Within HSE06, Na2ZnSiO4 (Pna21) is found to have a calculated min. direct gap of 5.07 eV and a calculated band gap in the presence of spin-orbit coupling of 5.07 eV.
Ca2MgNi16 (#160) was studied in r2SCAN, where its cell volume per atom equals 13 Å³ per atom.
Sc5RhIn4 (#123) was studied in r2SCAN, where its occupation n_3d per Sc atom equals 1.8, its centre of gravity of the occupied Sc 3d states with respect to the Fermi energy equals -1.79 eV, its occupation n_4d per Rh atom equals 8.4, its centre of gravity of the occupied Rh 4d states with respect to the Fermi energy equals -3.15 eV, its occupation n_5s per In atom equals 1.1 and its centre of gravity of the occupied In 5s states with respect to the Fermi energy equals -5.91 eV.
La6Au2S (#14) was studied in r2SCAN, where its total spin moment M_spin with spin–orbit coupling (SOC) equals 1.54 μB per formula unit.
CsAuPuS3 (Cmcm) was studied in r2SCAN+rVV10, where its magnetization M equals 0.7 μ_B/atom.
Y3Ga7Al2 (Cmmm) was studied in r2SCAN, where its resistivity × MFP, worst axis equals 28.1 ×10⁻¹⁶ Ω m².
Within r2SCAN, Ca2Au3Si (#8) is found to have a DOS at EF of 0.38 per eV per atom.
Cu2AuGeS4 (#121) was studied in r2SCAN, where its average interband ε₂ between 800 and 2500 nm equals 5.6.
NaMgHgF5 (C2/c) was studied in r2SCAN, where its hole effective mass at 13° from the c axis equals 6.2 m₀, its m*h,b equals 20 m₀ and its m* of holes at 13° from the normal to (100) equals 28 m₀.
Y2InSbO7 (#74) was studied in r2SCAN, where its electron effective mass m* equals 0.39 m₀.
Within r2SCAN, Ta4BP (P4/mcc) is found to have a DOS at EF of 0.34 per eV per atom.
C15H12BrN3O (#4) was studied in r2SCAN+rVV10, where its electron effective mass for density of states calculations equals 12 m₀, its effective density of states in the conduction band at 300 K equals 1.1e+21 cm^-3, its energy separation to the next conduction band equals 0.00 eV, its hole mass equals 4.5 m₀, its density of states effective mass of holes equals 6.0 m₀ and its hole effective density of states (Nv) at 300 K equals 3.7e+20 cm^-3.